Calculations on substitutional Zn on the W site at the 1/2⟨111⟩ screw dislocation in W [Im-3m, #229] (Burgers vector 1/2⟨111⟩, line along ⟨111⟩, one defect per 8.2 Å of line) with GGA-PBEsol yield a shortest bond length of Zn at the dislocation core of 2.65 Å, a Löwdin atomic charge of Zn at the dislocation core of 1.08 e, a lowest-energy site to core center distance of 1.5 Å and a percentage excess in Voronoi volume at its preferred site in the pristine core of 3.4 %.
With r²SCAN, we obtain for hcp Ru (10-12)[1-210] symmetric tilt grain boundary containing Ni (one solute atom per 0.69 nm²) (remark: only its sign was checked against measurements) a Rice-Wang strengthening energy per solute atom (positive = strengthening, negative = embrittling), solute left at its as-cleaved site of 0.13 eV and a W_sep(segregated) − W_sep(clean), as-cleaved solute position of 0.03 J/m2.
Calculations on the Br⁻ + NiO⁺ ion-pair channel of gas-phase NiOBr under electron impact with CCSD(T)//ωB97X-D3(BJ) (remark: not checked against measurements) yield a 0 K thermochemical threshold energy of 8.69 eV.
With transition-state theory on HSE06-D3(BJ)//r²SCAN+rVV10, we obtain for the reaction SiMe2(nBu)(NMe2) → SiMe2(nBu)* + NMe2* (SiMe2(nBu)(NMe2) = butyl(dimethylamino)dimethylsilane) on a-Al2O3 with an OH site density of 7.2 sites/nm² (2.22 nm² cell, gas at 10 Pa) (remark: r2SCAN+rVV10 missed its lab check on sticking probabilities; one patch of a glass that a learned potential made; the product can fall back, so it assumes a further step that takes 1 s; the slab has a lower form; with estimated vibrations) a base-10 logarithm of the per-site net rate in s⁻¹ at 150 °C, assuming no competing reactions of -19.1, a base-10 logarithm of the per-site net rate in s⁻¹ at 250 °C, assuming no competing reactions of -18.8, a base-10 logarithm of the per-site net rate in s⁻¹ at 350 °C, assuming no competing reactions of -18.6 and a base-10 logarithm of the per-site net rate in s⁻¹ at 450 °C, assuming no competing reactions of -18.5.
Calculations on the etch step (*Ge)2(*SiH)GeH + H2O(g) + H2O(g) → (*Ge)2(*SiH)Ge(OH) + H2(g) + H2O(g) (H2O replacing H, with a second H2O as the proton's relay) on Si0.5Ge0.5(100) (2×1) reconstruction with one H on each atom of the dimers (1.22 nm² cell) with HSE06-D3(BJ)//r²SCAN+rVV10 (remark: r2SCAN+rVV10 missed its lab check on barriers; one random arrangement of the alloy) yield a ΔE‡ relative to the adsorbed state of 1.81 eV, an apparent activation barrier relative to the separated reactants of 1.23 eV, an energy barrier of the back reaction from the adsorbed products of 1.65 eV and an overall barrier including desorption (largest rise from any state to a later one) of 1.81 eV.
With r²SCAN, we obtain for boron substituting for aluminum next to a hydrogen interstitial defect in w-AlN (charge -1, Cs symmetry, local vibrational mode: the 4th highest of 5, in a phonon gap) a mode kinetic energy fraction on the 2nd-largest contributor of 3 nearby Al atoms of 0.03, a fractional contribution to the mode's kinetic energy from the 3rd largest contributor of 3 nitrogen atoms 1.64 Å from the defect's boron of 0.03 and a mode kinetic energy fraction on the 3rd-largest contributor of 3 nearby Al atoms of 0.02.
Calculations on a vacant gallium site in hexagonal GaN (net spin 2 μB at charge -1 and 1 μB at charge -2) with DD-r²SCAN (remark: such values missed their lab check) yield a luminescence band width at 0 K for capture of an electron by the defect with charge -1 of 0.41 eV and an emission FWHM at 0 K for hole capture in charge state -2 of 0.37 eV.
Calculations on bismuth substituting for silicon in 3C-CSi (charge +1) with r²SCAN yield a Bi displacement from the ideal lattice site of 0.00 Å.
With PBE0-D3(BJ)//ωB97X-D3(BJ), we obtain for the gas-phase ion-pair formation e⁻ + C5F10O → CF3CFC(O)CF3⁻ + CF3⁺ + e⁻ (parent molecule: perfluoro(3-methyl-2-butanone)) (remark: not checked against measurements) a 0 K thermochemical threshold energy of 9.02 eV.
Calculations on a surface O atom (bonded to Ga, and to Si of the adsorbate; 0.4 Å above the adsorbate-free surface's top heavy atom) beside the adsorbed product of the step O-H* + Si2Cl6 → O-Si(SiCl3)Cl2* + HCl (SiCl3 = trichlorosilyl) on InGaZnO4 (amorphous, 6.9 surface OH per nm²) (coverage 0.86 per nm²) with PBEsol ΔSCF on r²SCAN+rVV10 geometries (remark: its lab check passed, but had no case like this; one small patch, and a learned potential made the glass; the surface is metastable, as it has a lower form; the product may have lower forms) yield an O 1s binding energy (referenced to the vacuum level of the adsorbate-free surface, calibrated to one measured line) of 536.44 eV and an O 1s chemical shift referenced to the substrate's own O 1s line of 1.79 eV.
With rev-vdW-DF2//r²SCAN+rVV10, we obtain for MgCp2 adsorbed on fluorinated β-Ga2O3(010), with 2.9 terminal F and 8.7 bridging F per nm² (coverage 0.73 per nm², intact) (remark: not checked against measurements; partly dissociated, with a bond stretched by over 18%; the surface is metastable, as it has a lower form; a bond of the surface opens) a binding energy to the surface (negative if bound) of -3.03 eV.
Calculations on GeH4 on OH/H-terminated Si(100)-(2×1), one of each per dimer, with the OH groups all on one side of the dimer row (coverage 0.85 per nm², intact) with r²SCAN+rVV10 yield a closest-contact distance between adsorbate Ge and surface O atoms not bonded to each other of 3.10 Å and a largest adsorption-induced change in Ge-H bond length of 0.011 Å.
Calculations on a free-standing (100) slab of monoclinic (P21/c) ZrO2 with 6 cation layers (with 1 × (O replaced by 2 F) on each face per 28 Å² cell) with HSE06 on r²SCAN+rVV10 geometries (remark: not checked against measurements; the k-mesh can miss a band edge) yield a mean IE of the two faces of 9.82 eV, an electron affinity averaged over both surfaces of 4.43 eV and a calculated bandgap (counting any surface states) of 5.38 eV.
Calculations on an antiparallel bilayer of CdBr2 on InSe in AbbA BaC stacking (sites lettered from the bottom, anions in capitals, strained to a common lattice) with DFT-LDA (remark: not checked against measurements) yield an interlayer gap Δz between the interfacial atomic planes of 3.007 Å, an electrostatic potential offset between vacuum plateaus (top minus bottom) of 81.3 mV, an interlayer shear mode (SM) frequency for rigid layers of 13.0 cm^-1 and an ω_LBM (rigid layers) of 26.0 cm^-1.
With PBEsol + Boltzmann transport with a constant mean free path, we obtain for Pt5SbSi [P4/mmm, #123] (r2SCAN structure) (remark: the same calculation in r2SCAN missed its lab check) a Hall carrier concentration n_H at 295 K (from the magnitude of the mean R_H) of 2.75 ×10²² cm⁻³ and a Hall mobility per nanometre of carrier mean free path (T = 295 K) of 1.35 cm² V⁻¹ s⁻¹.
With GGA-PBEsol, we obtain for Cu(111) with Ta on 1/4 of the lattice sites of the first layer (remark: the added element's arrangement is assumed) an electron work function of 4.49 eV.
Calculations on the gas-phase dissociative electron attachment e⁻ + Si(OMe)3(O2CH) → Si(OMe)3⁻ + O2CH with ωB97M-V//ωB97X-D3(BJ) (remark: not checked against measurements) yield a 0 K thermochemical threshold energy of 4.08 eV.
With PBEsol on rescaled r²SCAN geometries, we obtain for a freestanding [100]-oriented nanowire, 0.78 nm in diameter, of PTa [I4_1md, #109] (10 atoms per repeat, as Ta5P5, 300 K, current along the wire) (remark: not checked against measurements; very sensitive to the Fermi level) a ballistic conductance G_b with E_F shifted by -0.2 eV of 4.48 G₀, a ballistic conductance G_b with E_F shifted by -0.1 eV of 2.29 G₀, a ballistic conductance G_b with E_F shifted by +0.1 eV of 3.85 G₀ and a ballistic conductance G_b with E_F shifted by +0.2 eV of 4.00 G₀.
Calculations on the reaction O-H* + Hf(MeCp)2Me(OMe) → O-Hf(MeCp)2Me* + MeOH (Hf(MeCp)2Me(OMe) = methoxo(methyl)bis(methylcyclopentadienyl)hafnium) at a full inhibitor layer of trimethoxy(propyl)silane (bound by Si(nPr)(OMe)3 + H* → SiC5H13O2* + CH4O; 2.5 per nm²), less one molecule per cell, on a-HfO2 with an OH site density of 6.7 sites/nm² (1.19 nm² cell) with r²SCAN+rVV10 (remark: not checked against measurements; one patch of a glass that a learned potential made; the separated products may be too high) yield an energy of the separated products relative to the separated reactants of 1.07 eV.
With r²SCAN-D4/SMD//B3LYP-D4 with 12 explicit outer waters, we obtain for the ligand substitution [Ni(H2O)6]²⁺ + H2PO4⁻ ⇄ [Ni(H2PO4)(H2O)5]⁺ + H2O in aqueous medium (ligand, in any protonation state: phosphate) (remark: the same calculation in ωB97M-V/SMD missed its lab check; the method's mean absolute error on like measurements is 1.9 log units) a lg K for complex formation at 25 °C of 2.3.
Calculations on the third intermediate in the aqueous cleavage of the Si-O bond of SiF3-OSiH3 (a cluster model of SiO2) by water (helped by H2SO4) (3 further explicit waters, etchant at 1 mol/L, its parts already together, associative path; at this point: adduct) with B3LYP-D4/C-PCM yield a Si–O distance to the leaving group of 1.879 Å.
Calculations on the gas-phase dissociative ionization e⁻ + YF → Y + F⁺ + 2 e⁻ with CCSD(T)//ωB97X-D3(BJ) (remark: not checked against measurements; an atom's spin-orbit lowering may be too small) yield a 0 K thermochemical threshold energy of 24.33 eV.
With HSE06 on r²SCAN geometries, we obtain for an O atom (bonded to 3 In; 3.36 Å from the defect) at interstitial H (charge +1; as a hydroxyl; nearest metals In at 2.6 Å, Ga at 2.6 Å, In at 2.6 Å, Ga at 2.6 Å and In at 2.9 Å) in In-Ga-Zn oxide (amorphous, 2:1:1 metal atomic ratio) (remark: such values missed their lab check; a learned potential made the glass; includes a lasting rearrangement of the glass) a ¹⁷O quadrupole coupling constant (C_Q) of 6.22 MHz.
With r²SCAN, we obtain for an added fluorine atom in amorphous Ti35Si22N43 (mean over cells) (remark: not checked against measurements; a learned potential made the glass) a zero-point correction to the activation energy of permeation (from F2 gas) of 0.01 eV.
Calculations on Ir(acac)3(ad) + O(ad) → Ir(CH3C(O)CC(CH3)O)(acac)2(ad) + OH(ad) at the iridium (111) surface (acac: acetylacetonate) with r²SCAN+rVV10//rev-vdW-DF2 (remark: this method puts whole depositions too far uphill) yield a surface reaction energy ΔE, each adsorbate in its own cell of -0.84 eV.
Calculations on rs-Al0.67Sc0.33N with 4.17 cation% Lu (stress-free, one quasi-random Al30Sc16Lu2N48 cell) with DFT-LDA (remark: the same calculation in r2SCAN+rVV10 missed its lab check) yield a total energy difference with respect to the wurtzite phase of 17.1 meV per formula unit.
With PBE0-D3(BJ), we obtain for gaseous HfF3 an electric dipole moment of 0.00 D, an energy of the highest occupied molecular orbital of -6.08 eV, a calculated HOMO/LUMO gap, ΔE_H-L of 3.48 eV, a ZPE of 14.0 kJ/mol, a standard molar entropy at 298 K of 318 J/(mol K) and a harmonic wavenumber of the strongest infrared band of 656 cm^-1.
With r²SCAN, we obtain for lanthanum-doped In2O3 (Ia-3) containing 9.5×10²⁰ cm⁻³ of substitutional La_In (3.12% of that sublattice) (periodic array of neutral dopants, site beside 6 O, at the undoped r2SCAN lattice, site symmetry 2, no spin-orbit coupling) (remark: not checked against measurements; another form is close in energy, and other methods may prefer it) a cell volume times rms matrix element of the dopant potential between conduction states separated by 0.62 Å⁻¹ and lying 1.21 eV from the band edge of 52 eV Å³.
Calculations on gaseous HfF4(NH3) (name: amminetetrafluorohafnium) with ωB97M-V//ωB97X-D3(BJ) (remark: the ion is at best metastable) yield a Hf(5d) character of the attached electron's orbital after anion fragmentation of 50 %, a Hf(6s) character of the attached electron's orbital after anion fragmentation of 41 %, an excess-electron MO character beyond the occupied free-atom AO shells in the dissociated anion of 5 % and a r_rms of the excess-electron orbital (fragmented anion) of 1.8 Å.
With ωB97M-V//ωB97X-D3(BJ), we obtain for the dissociation of SiCl2I⁻ into SiCl2⁻ and I in the gas phase (remark: not checked against measurements) a ΔE_diss(0 K) of 3.27 eV.
Calculations on the reaction 2 NH* → NH2* + N* on Hf/N-terminated HfN(100) with optB88-vdW//rev-vdW-DF2 (remark: the same calculation in rev-vdW-DF2 missed its lab check; the program warned about an electronic state; a lower minimum lies just before the saddle) yield an activation barrier with respect to the separately adsorbed reactants of 0.82 eV.
Calculations on an O atom (bonded to 1 In and 3 Zn at 1.89 to 2.41 Å) in amorphous indium zinc oxide with an atomic In:Zn ratio of 1:5 (defect-free, quenched sample 2) with HSE06 on r²SCAN geometries (remark: such values missed their lab check; a learned potential made the glass) yield a ¹⁷O quadrupole coupling constant (C_Q) of 3.97 MHz.